free-standing (101) slab of polar orthorhombic (Pca21) Hf0.5Zr0.5O2 with 8 cation layers, polar axis: c, ordering: alternate Hf and Zr planes, adsorbate loading per face: 1 H2O per 37 Å² by r2SCAN+rVV10 (remark: not checked against measurements; it may have no barrier to the lower form; only metastable) => Δd_7,8/d_bulk (cation layers counted from the positive-polarization face) -7.0 %
free-standing (101) slab of polar orthorhombic (Pca21) HfO2 with 8 cation layers, bulk P along [001], HF surface density of 3 per 36 Å² on each of the two faces by r2SCAN+rVV10 (remark: not checked against measurements; it may have no barrier to the lower form; only metastable) => Δd_7,8/d_bulk (cation layers counted from the positive-polarization face) 5.7 %
a free-standing (011) film of 8 cation layers cut from polar orthorhombic (Pca21) ZrO2, polar axis c, with 3 × (O added as a peroxide) on each face per 38 Å² cell by r2SCAN+rVV10 (remark: not checked against measurements) => Δd_7,8/d_bulk (cation layers counted from the positive-polarization face) -7.3 %